compound & space group & case & functional & dimensionless figure of merit at 600 K, optimized over hole concentration, with the phonon thermal conductivity scaled from 300 K \\
\hline
stannite Cu$_{2}$ZnSiTe$_{4}$ & I$\bar{4}$2m, No. 121 & temperature: 300 & derived from AMSET without the carriers' screening of phonons (r²SCAN's bands fitted to HSE06's, with spin-orbit coupling), and from the phonons' Boltzmann equation (r²SCAN) & 0.37 \\